DFT results

Compound; System; Functional; Remark; ETS(covered) − ETS(clean), both relative to the gas phase [eV]
the reaction Ru(acac)3* → Ru(acac)2* + acac* on Ru(0001) precovered with 7.5 H per nm²; 1.59 nm² cell, acac: acetylacetonate; RPBE//rev-vdW-DF2; "DFT didn't follow the whole path; the clean surface's value is doubtful"; 0.44
the reaction SiH4* → SiH3* + H* on Ni/Si-terminated NiSi(111) precovered with 2.6 Si per nm²; 1.16 nm² cell; rev-vdW-DF2; "this method missed its lab check on clean surfaces' barriers; the clean surface's value is doubtful; it binds differently on the clean surface"; 0.14
the reaction Mo(PhEt)2* → Mo(cyclo[C(CHCH3)CHCHCHCHCH])(PhEt)* + H* on Mo(110) precovered with 4.6 CN per nm²; 1.75 nm² cell, PhEt: ethylbenzene; rev-vdW-DF2; "this method missed its lab check on clean surfaces' barriers; it binds differently on the clean surface; the clean surface's cell may differ in width"; 0.55
HCOOH* dissociation into HCO* and OH* on Rh(111) with 6.0 preadsorbed CO per nm²; A = 1.01 nm²; r2SCAN+rVV10//rev-vdW-DF2; "the same calculation in rev-vdW-DF2 missed its lab check on clean surfaces' barriers; the barrier may be too high, as the path starts above the reactants' lowest state; the slab's lower magnetic state isn't used; the clean surface's value is doubtful"; -0.03
the reaction AlH3(N(CH3)3)* → AlH2(N(CH3)3)* + H* on Al-terminated θ-CuAl2(001) precovered with 2.2 dmap per nm²; 1.83 nm² cell, dmap: 1-dimethylamino-2-propoxide; RPBE//rev-vdW-DF2; "the saddle has no imaginary mode on a rigid slab; the surface itself rearranges; the clean surface's cell may differ in width"; 1.56
the reaction MoCl5* + Si* → MoCl4* + SiCl* on Si-terminated tetragonal MoSi2(112) precovered with 16.9 Si per nm²; 1.24 nm² cell; rev-vdW-DF2; "this method missed its lab check on clean surfaces' barriers; the layer has a lower arrangement that the search missed; the surface itself rearranges; the layer rearranges into a lower form than its reference"; 0.41
NH3(ads) → NH2(ads) + H(ads) on acetylacetonate-covered Ir(111) (1.9 ligands/nm²); 1.61 nm² cell, acac: acetylacetonate; optB88-vdW//rev-vdW-DF2; "the same calculation in rev-vdW-DF2 missed its lab check on clean surfaces' barriers; the clean surface's cell may differ in width"; -0.09